Computed values

When the (001) surface of Zr2CuGe4 [Cmcm] (7.5 Å film) is calculated with DFT (PBEsol), the calculated band gap Eg is 0.00 eV.
When bismuth at the germanium position in Zr2TiGeO8 [P2] (substituted fraction x = 1/4) is calculated with MACE-MPA-0 (machine-learned potential) (remark: doubtful: it relaxed to a cell whose proportions differ from the given one's by over 8%), the ΔE_sub is 1.71 eV.
We ran vdW-DF-cx on SnZnS2 [P63mc] and found that its C13 is 33.34 GPa, its C33 is 110.5 GPa, its C44 is 14.73 GPa and its polycrystalline Poisson's ratio ν (Hill average) is 0.342.
We ran DFT (PBEsol) on bromine at the selenium position in RbNa2TaSe4 [I-42m] (substituted fraction x = 1/16) (remark: doubtful: the moment doesn't fit the electron count, so bands are partly filled on this k-mesh) and found that its net spin magnetization integrated over the cell is 0.750 Bohr magnetons and its highest spin magnetic moment among all atomic sites is 0.354 Bohr magnetons.